DFT results

Calculations on Fe3Ni3Pd2 [Pmmm] with r2SCAN yield an elastic constant C44 of 112 GPa, an elastic constant C55 of 115 GPa and an elastic constant C66 of 113 GPa.